{"formula": "amorphous gallium zinc oxide with an atomic Ga:Zn ratio of 5:1", "case": "mean spectrum of 8 random O atoms, quenched sample no. 4, free of defects, convolved with a 1 eV broadening function, energies calibrated on the observed peak of ZnO", "xc": "r2SCAN with a full core hole", "remark": "such values missed their lab check; a learned potential made the glass", "O K-edge XANES onset energy at σ = 0.25 Mb [eV]": 532.77, "E_centroid (O K-edge XAS, 528–548 eV) [eV]": 538.87, "energy of the absorption maximum in the single-peaked O K-edge spectrum [eV]": 534.9}
{"formula": "beta-N4Si3", "case": "(Ge_Si–Mg_Si) defect complex, charge -1, spin 1/2, about Cs symmetry, nucleus: Mg with 4 N at 1.92 to 2.00 Å, part of the defect, 2.0 Å from the atom with the most spin", "xc": "HSE06", "remark": "the isotropic part lacks core polarization", "principal value of A(²⁵Mg) with the lowest magnitude [MHz]": 2.51, "magnesium-25 hyperfine interaction along the principal axis of second-strongest coupling [MHz]": 3.02, "magnesium-25 hyperfine interaction along the principal axis of strongest coupling [MHz]": 3.09}
{"formula": "the reaction Co(tmeda)(C2H4)* → Co(tmeda)* + C2H4* on Co(0001)", "case": "tmeda: tetramethylethylenediamine", "xc": "r2SCAN+rVV10//rev-vdW-DF2", "remark": "this method puts whole depositions too far uphill; its magnetic state may differ from rev-vdW-DF2's", "reaction energy for separately adsorbed reactants and products [eV]": -0.63}
{"formula": "interstitially incorporated Ta in amorphous Cu50Zr50", "case": "relaxed from the largest voids, site-averaged", "xc": "r2SCAN", "remark": "a learned potential made the glass", "μ(Ta) at the equilibrium site [μ_B]": 0, "shortest Ta–X distance (X = any atom), relaxed geometry [angstrom]": 2.56}
{"formula": "a-Al2O3-coated a-InGa3Zn2O8", "case": "O atom (bonded to 1 H at 0.98 Å, 1 Ga at 1.85 Å and 1 Zn at 2.00 Å; bonded to the added H; 1.6 Å into the amorphous InGa3Zn2O8 from the interface) at a Ga vacancy with added H (charge 0; 1.5 Å into the amorphous InGa3Zn2O8 from the interface) in a stack", "xc": "PBEsol ΔSCF on HSE06 geometries", "remark": "atoms' shifts narrowly missed their lab check; one small model of the interface; includes a wider rearrangement of the stack; atoms move off their sites", "change in the same atom's O 1s binding energy on introducing the defect [eV]": 1.05, "O 1s chemical shift due to initial-state effects, relative to the same atom in the defect-free system [eV]": 0.41, "final-state (screening) contribution to the O 1s binding energy shift relative to the same atom in the defect-free structure [eV]": 0.64}
{"formula": "O at an interstitial site in amorphous In-Ga oxide (In:Ga = 1:5 at. ratio)", "case": "mean over 5 sites with 3 Ga around the defect's anion", "xc": "HSE06", "remark": "a learned potential made the glass; not checked against measurements; a lower hop is often missed", "lowest single-hop barrier (charge -2, the spare oxide ion moves on) [eV]": 0.90}
{"formula": "aqueous oxidation of the Si-Si bond of SiF3-SiH2PH2 (a cluster model of phosphorus-doped silicon) by HO2⁻", "case": "stepwise oxidative pathway, 1 M etchant, 3 added explicit waters", "xc": "ωB97M-V/C-PCM//B3LYP-D4", "remark": "this method missed its lab check; the change with temperature is unreliable", "per-bond log10 TST rate (rate in s⁻¹) for 1 M etchant at T = 80 °C": 7.1}
{"formula": "bare TiC(100) surface", "case": "ordered monolayer of the carboxylic acid C9H18O2 (R-COOH → RCOO* + ½ H2, R = octyl), surface density 5.36 molecules per nm², 1 in each cell", "xc": "optB88-vdW on rev-vdW-DF2 geometries", "remark": "not checked against measurements; noisy by about 0.05 eV", "work function of the bare surface [eV]": 4.69}